Simulation summary

When aqueous [Ni(NH3)2(H2O)4]²⁺ (octahedral, triplet) is calculated with B3LYP-D4/C-PCM with 12 explicit outer waters, the mean Ni–N(ammine) distance is 2.086 angstrom, the mean Ni–O(water) bond distance is 2.143 angstrom, the number of hydrogen bonds accepted from the solute by outer-shell water molecules is 10 and the number of solute–outer water hydrogen bonds with the solute as acceptor is 3.